First-principles data

Ca2O6Rb3Rh (space group C2/m, #12) / r²SCAN shifted to the HSE06 gap / principal refractive index at 589 nm (35° from a): 0.05 / index of refraction at 34° to the b-axis for a wavelength of 589 nm: 1.24 / refractive index at 589 nm at 32° to the c axis: 1.84
K5Pr4Si4O16F (space group I-4) / r²SCAN shifted to the HSE06 gap / n_o(589 nm): 1.76 / c-axis refractive index at 589 nm: 1.74
Ba2ClFO (space group P3m1, #156) / r²SCAN+rVV10 shifted to the HSE06 gap / n_o(589 nm): 1.75 / c-axis refractive index at 589 nm: 1.78
2H-CuAlO2 (space group P63/mmc) / r²SCAN shifted to the HSE06 gap / n_o(589 nm): 2.36 / c-axis refractive index at 589 nm: 1.99
AuI2Li (space group R-3m, #166) / r²SCAN+rVV10 shifted to the HSE06 gap / n_o(589 nm): 1.98 / c-axis refractive index at 589 nm: 2.50
BrSeY (space group Pmmn, #59) / r²SCAN+rVV10 shifted to the HSE06 gap / refractive index for 589 nm light polarised parallel to the a-axis: 2.31 / index of refraction along b at a wavelength of 589 nm: 2.44 / c-axis refractive index at 589 nm: 2.20
B5Na3O10Zn (space group P21/c, #14) / r²SCAN shifted to the HSE06 gap / principal refractive index at 589 nm (22° from a): 1.54 / index of refraction along b at a wavelength of 589 nm: 1.56 / refractive index at 589 nm at 46° to the c axis: 1.56
BaO7SrTa2 (space group Immm, #71) / r²SCAN shifted to the HSE06 gap / refractive index for 589 nm light polarised parallel to the a-axis: 2.05 / index of refraction along b at a wavelength of 589 nm: 2.06 / c-axis refractive index at 589 nm: 2.08
O24P6V5W (space group P1, #1) / r²SCAN+U shifted to the HSE06 gap / refractive index at 589 nm at 52° to the c axis: 1.81 / index of refraction at 55° to the b-axis for a wavelength of 589 nm: 1.87 / principal refractive index at 589 nm (33° from a): 1.97
Li2O6PaPu (space group R-3, #148) / r²SCAN shifted to the HSE06 gap / n_o(589 nm): 2.15 / c-axis refractive index at 589 nm: 2.19
Al3GaN4 (space group Pmn21, #31) / r²SCAN shifted to the HSE06 gap / refractive index for 589 nm light polarised parallel to the a-axis: 2.08 / index of refraction along b at a wavelength of 589 nm: 2.08 / c-axis refractive index at 589 nm: 2.11
Cl6Rb2TlY (space group P21/c, #14) / r²SCAN+rVV10 shifted to the HSE06 gap / principal refractive index at 589 nm (29° from a): 1.75 / refractive index at 589 nm at 61° to the c axis: 1.76 / index of refraction along b at a wavelength of 589 nm: 1.76
Ca3Mn3N5 (space group P-1) / r²SCAN shifted to the HSE06 gap / index of refraction at 59° to the b-axis for a wavelength of 589 nm: 1.90 / principal refractive index at 589 nm (30° from a): 3.04 / refractive index at 589 nm at 27° to the c axis: 3.56
MoS2Se6W3 (space group P3m1, #156) / r²SCAN+rVV10 shifted to the HSE06 gap / n_o(589 nm): 4.75 / c-axis refractive index at 589 nm: 3.27
FeK3O2 (space group P41212, #92) / r²SCAN shifted to the HSE06 gap / n_o(589 nm): 2.04 / c-axis refractive index at 589 nm: 2.10
Tl3SbS3 (space group R3m) / r²SCAN shifted to the HSE06 gap+SOC / n_o(589 nm): 3.76 / c-axis refractive index at 589 nm: 3.58
F9Fe10O11 (space group Pm, #6) / r²SCAN+U shifted to the HSE06 gap / index of refraction along b at a wavelength of 589 nm: 2.64 / principal refractive index at 589 nm (41° from a): 2.05 / refractive index at 589 nm at 43° to the c axis: 3.39
CsPbAs (space group R3m) / r²SCAN shifted to the HSE06 gap+SOC / n_o(589 nm): 3.80 / c-axis refractive index at 589 nm: 3.04
CuF8H2Sr (space group P-1, #2) / r²SCAN shifted to the HSE06 gap / index of refraction at 18° to the b-axis for a wavelength of 589 nm: 1.72 / refractive index at 589 nm at 18° to the c axis: 1.82 / principal refractive index at 589 nm (25° from a): 1.89
Ba2BeS5Zr (space group Cmc21, #36) / r²SCAN+rVV10 shifted to the HSE06 gap / refractive index for 589 nm light polarised parallel to the a-axis: 2.70 / index of refraction along b at a wavelength of 589 nm: 2.68 / c-axis refractive index at 589 nm: 2.46
K2BiInBr6 (space group R3) / r²SCAN shifted to the HSE06 gap+SOC / n_o(589 nm): 2.43 / c-axis refractive index at 589 nm: 2.53
C14H10N2O4S (space group P-1, #2) / r²SCAN+rVV10 shifted to the HSE06 gap / principal refractive index at 589 nm (33° from a): 1.72 / index of refraction at 28° to the b-axis for a wavelength of 589 nm: 1.88 / refractive index at 589 nm at 27° to the c axis: 2.26
6H hexagonal perovskite Ba3O9SrTa2 / r²SCAN shifted to the HSE06 gap / n_o(589 nm): 1.97 / c-axis refractive index at 589 nm: 1.91
Cu3(TeO3)2F2 (space group C2/m) / r²SCAN+rVV10 shifted to the HSE06 gap / refractive index at 589 nm at 45° to the c axis: 1.94 / index of refraction along b at a wavelength of 589 nm: 2.18 / principal refractive index at 589 nm (30° from a): 2.19